First-principles data

RbMgP (P4/nmm) by r2SCAN+rVV10 shifted to the HSE06 gap -> refractive index extrapolated to infinite wavelength 2.42, optical permittivity ε_opt 5.84, refractive index n (λ = 589 nm) 2.66, optical birefringence (λ → ∞) 0.035, optical anisotropy Δn (589 nm) 0.065, optical absorption edge at 1 μm⁻¹ (direct transitions only) 2.51 eV
F5OPbV (Pbcm) by r2SCAN shifted to the HSE06 gap -> refractive index extrapolated to infinite wavelength 1.82, optical permittivity ε_opt 3.30, refractive index n (λ = 589 nm) 1.86, optical birefringence (λ → ∞) 0.049, optical anisotropy Δn (589 nm) 0.053, Abbe coefficient 29
C8H10F2N6O3 (P-1) by r2SCAN+rVV10 shifted to the HSE06 gap -> refractive index extrapolated to infinite wavelength 1.76, optical permittivity ε_opt 3.11, refractive index n (λ = 589 nm) 1.81, optical birefringence (λ → ∞) 0.523, optical anisotropy Δn (589 nm) 0.593, Abbe coefficient 20
Bi2Cs2Se5Zn (Pnma) by r2SCAN shifted to the HSE06 gap with spin–orbit coupling -> refractive index extrapolated to infinite wavelength 2.90, optical permittivity ε_opt 8.39, refractive index n (λ = 589 nm) 3.48, optical birefringence (λ → ∞) 0.342, optical anisotropy Δn (589 nm) 0.672, optical absorption edge at 1 μm⁻¹ (direct transitions only) 1.51 eV
Sr4SeS3 (P4/mmm) by r2SCAN+rVV10 shifted to the HSE06 gap -> refractive index extrapolated to infinite wavelength 2.10, optical permittivity ε_opt 4.42, refractive index n (λ = 589 nm) 2.19, optical birefringence (λ → ∞) 0.001, optical anisotropy Δn (589 nm) 0.002, Abbe coefficient 17
CsGaO10P2U (P-1) by r2SCAN shifted to the HSE06 gap -> refractive index extrapolated to infinite wavelength 1.60, optical permittivity ε_opt 2.57, refractive index n (λ = 589 nm) 1.62, optical birefringence (λ → ∞) 0.072, optical anisotropy Δn (589 nm) 0.070, Abbe coefficient 48
FrH4Rb3 (I4/mmm) by r2SCAN+rVV10 shifted to the HSE06 gap -> refractive index extrapolated to infinite wavelength 1.67, optical permittivity ε_opt 2.78, refractive index n (λ = 589 nm) 1.73, optical birefringence (λ → ∞) 0.006, optical anisotropy Δn (589 nm) 0.007, Abbe coefficient 15
H2PbS2 (Pm) by r2SCAN shifted to the HSE06 gap with spin–orbit coupling -> refractive index extrapolated to infinite wavelength 2.56, optical permittivity ε_opt 6.58, refractive index n (λ = 589 nm) 3.07, optical birefringence (λ → ∞) 0.296, optical anisotropy Δn (589 nm) 0.710, optical absorption edge at 1 μm⁻¹ (direct transitions only) 1.63 eV
Ba3O16PbS4 (Pm) by r2SCAN shifted to the HSE06 gap with spin–orbit coupling -> refractive index extrapolated to infinite wavelength 1.73, optical permittivity ε_opt 2.99, refractive index n (λ = 589 nm) 1.75, optical birefringence (λ → ∞) 0.021, optical anisotropy Δn (589 nm) 0.022, Abbe coefficient 57
AcNa3Pu2S6 (C2/m) by r2SCAN shifted to the HSE06 gap -> refractive index extrapolated to infinite wavelength 2.14, optical permittivity ε_opt 4.60, refractive index n (λ = 589 nm) 2.23, optical birefringence (λ → ∞) 0.179, optical anisotropy Δn (589 nm) 0.231, Abbe coefficient 14
AgAuMnO4 (Imma) by r2SCAN+U shifted to the HSE06 gap -> refractive index extrapolated to infinite wavelength 2.91, optical permittivity ε_opt 8.48, refractive index n (λ = 589 nm) 3.59, optical birefringence (λ → ∞) 0.240, optical anisotropy Δn (589 nm) 0.508, optical absorption edge at 1 μm⁻¹ (direct transitions only) 1.46 eV
Cr2KO8Pr (P-3m1) by r2SCAN shifted to the HSE06 gap -> refractive index extrapolated to infinite wavelength 1.89, optical permittivity ε_opt 3.56, refractive index n (λ = 589 nm) 1.96, optical birefringence (λ → ∞) 0.046, optical anisotropy Δn (589 nm) 0.042, Abbe coefficient 16
O7Si2Sm2 (P-1) by r2SCAN shifted to the HSE06 gap -> refractive index extrapolated to infinite wavelength 1.74, optical permittivity ε_opt 3.02, refractive index n (λ = 589 nm) 1.76, optical birefringence (λ → ∞) 0.016, optical anisotropy Δn (589 nm) 0.017, Abbe coefficient 61; vs measured: O7Si2Sm2 (phase not stated): refractive index 1.775 (at 589 nm, greatest principal value)
AsMg2O7P (Cm) by r2SCAN shifted to the HSE06 gap -> refractive index extrapolated to infinite wavelength 1.65, optical permittivity ε_opt 2.74, refractive index n (λ = 589 nm) 1.67, optical birefringence (λ → ∞) 0.005, optical anisotropy Δn (589 nm) 0.005, Abbe coefficient 71
V2OF5 (P1) by r2SCAN+U shifted to the HSE06 gap -> refractive index extrapolated to infinite wavelength 1.84, optical permittivity ε_opt 3.38, refractive index n (λ = 589 nm) 1.96, optical birefringence (λ → ∞) 0.522, optical anisotropy Δn (589 nm) 0.697, Abbe coefficient 6.9
C18H13N5 (P-1) by r2SCAN+rVV10 shifted to the HSE06 gap -> refractive index extrapolated to infinite wavelength 1.93, optical permittivity ε_opt 3.74, refractive index n (λ = 589 nm) 1.91, optical birefringence (λ → ∞) 0.465, optical anisotropy Δn (589 nm) 0.862, optical absorption edge at 1 μm⁻¹ (direct transitions only) 1.48 eV
AuHgNaSe2 (Pccm) by r2SCAN+rVV10 shifted to the HSE06 gap -> refractive index extrapolated to infinite wavelength 2.68, optical permittivity ε_opt 7.19, refractive index n (λ = 589 nm) 3.04, optical birefringence (λ → ∞) 0.262, optical anisotropy Δn (589 nm) 0.394, optical absorption edge at 1 μm⁻¹ (direct transitions only) 2.32 eV
H6MgRb2Sr (Fm-3m) by r2SCAN shifted to the HSE06 gap -> refractive index extrapolated to infinite wavelength 1.73, optical permittivity ε_opt 3.01, refractive index n (λ = 589 nm) 1.78, Abbe coefficient 22, optical absorption edge at 1 μm⁻¹ (direct transitions only) 4.33 eV, calculated excess of the optical onset over the energy gap 0.39 eV
CaCuFTe (P4/nmm) by r2SCAN shifted to the HSE06 gap -> refractive index extrapolated to infinite wavelength 2.58, optical permittivity ε_opt 6.63, refractive index n (λ = 589 nm) 2.80, optical birefringence (λ → ∞) 0.090, optical anisotropy Δn (589 nm) 0.146, optical absorption edge at 1 μm⁻¹ (direct transitions only) 2.80 eV
PoS2Y2 (P-3m1) by r2SCAN+rVV10 shifted to the HSE06 gap -> refractive index extrapolated to infinite wavelength 2.72, optical permittivity ε_opt 7.42, refractive index n (λ = 589 nm) 2.99, optical birefringence (λ → ∞) 0.008, optical anisotropy Δn (589 nm) 0.040, optical absorption edge at 1 μm⁻¹ (direct transitions only) 2.82 eV
Rb2MnO3 (Cmcm) by r2SCAN+U shifted to the HSE06 gap -> refractive index extrapolated to infinite wavelength 1.89, optical permittivity ε_opt 3.56, refractive index n (λ = 589 nm) 1.95, optical birefringence (λ → ∞) 0.125, optical anisotropy Δn (589 nm) 0.159, Abbe coefficient 19
C4H8Cl2GeO2 (C2/c) by r2SCAN+rVV10 shifted to the HSE06 gap -> refractive index extrapolated to infinite wavelength 1.75, optical permittivity ε_opt 3.06, refractive index n (λ = 589 nm) 1.78, optical birefringence (λ → ∞) 0.076, optical anisotropy Δn (589 nm) 0.084, Abbe coefficient 34
Cd3Cs4F10 (I4/mmm) by r2SCAN shifted to the HSE06 gap -> refractive index extrapolated to infinite wavelength 1.55, optical permittivity ε_opt 2.41, refractive index n (λ = 589 nm) 1.56, optical birefringence (λ → ∞) 0.002, optical anisotropy Δn (589 nm) 0.002, Abbe coefficient 74
K2O15Si6Ti (P-1) by r2SCAN shifted to the HSE06 gap -> refractive index extrapolated to infinite wavelength 1.62, optical permittivity ε_opt 2.61, refractive index n (λ = 589 nm) 1.63, optical birefringence (λ → ∞) 0.024, optical anisotropy Δn (589 nm) 0.027, Abbe coefficient 48; vs measured: refractive index 1.684 (davanite, at 589 nm, middle principal value)
ErAsTe (Pnma) by r2SCAN shifted to the HSE06 gap -> refractive index extrapolated to infinite wavelength 4.16, optical permittivity ε_opt 17.3, refractive index n (λ = 589 nm) 4.51, optical birefringence (λ → ∞) 0.611, optical anisotropy Δn (589 nm) 1.127, optical absorption edge at 1 μm⁻¹ (direct transitions only) 0.63 eV
pseudowollastonite (CaSiO3) (C2/c) by r2SCAN shifted to the HSE06 gap -> refractive index extrapolated to infinite wavelength 1.63, optical permittivity ε_opt 2.65, refractive index n (λ = 589 nm) 1.64, optical birefringence (λ → ∞) 0.033, optical anisotropy Δn (589 nm) 0.035, Abbe coefficient 67; vs measured: CaSiO3 (wollastonite, P-1): size of the birefringence 0.014 (single crystal, at 589 nm); CaSiO3 (β, wollastonite, P-1): refractive index 1.61
O8P2RaSr2 (R-3m) by r2SCAN shifted to the HSE06 gap -> refractive index extrapolated to infinite wavelength 1.73, optical permittivity ε_opt 2.99, refractive index n (λ = 589 nm) 1.74, optical birefringence (λ → ∞) 0.003, optical anisotropy Δn (589 nm) 0.003, Abbe coefficient 72
SeTeZn2 (P3m1) by r2SCAN+rVV10 shifted to the HSE06 gap -> refractive index extrapolated to infinite wavelength 2.60, optical permittivity ε_opt 6.79, refractive index n (λ = 589 nm) 2.81, optical birefringence (λ → ∞) 0.032, optical anisotropy Δn (589 nm) 0.168, optical absorption edge at 1 μm⁻¹ (direct transitions only) 2.02 eV
BiCaI6Rb (P312) by r2SCAN+rVV10 shifted to the HSE06 gap -> refractive index extrapolated to infinite wavelength 2.10, optical permittivity ε_opt 4.39, refractive index n (λ = 589 nm) 2.23, optical birefringence (λ → ∞) 0.017, optical anisotropy Δn (589 nm) 0.028, Abbe coefficient 10
Gd2O7Pd2 (Fd-3m) by r2SCAN shifted to the HSE06 gap -> refractive index extrapolated to infinite wavelength 2.63, optical permittivity ε_opt 6.90, refractive index n (λ = 589 nm) 2.84, optical absorption edge at 1 μm⁻¹ (direct transitions only) 3.00 eV, calculated excess of the optical onset over the energy gap 0.57 eV, optical absorption edge at 10 μm⁻¹ (direct transitions only) 3.29 eV
Ba6Br2IN3 (P-3m1) by r2SCAN+rVV10 shifted to the HSE06 gap -> refractive index extrapolated to infinite wavelength 2.24, optical permittivity ε_opt 5.02, refractive index n (λ = 589 nm) 2.43, optical birefringence (λ → ∞) 0.003, optical anisotropy Δn (589 nm) 0.016, optical absorption edge at 1 μm⁻¹ (direct transitions only) 2.43 eV
Mn2O6Th (C2/m) by r2SCAN+U shifted to the HSE06 gap -> refractive index extrapolated to infinite wavelength 2.42, optical permittivity ε_opt 5.84, refractive index n (λ = 589 nm) 2.75, optical birefringence (λ → ∞) 0.268, optical anisotropy Δn (589 nm) 0.807, optical absorption edge at 1 μm⁻¹ (direct transitions only) 2.22 eV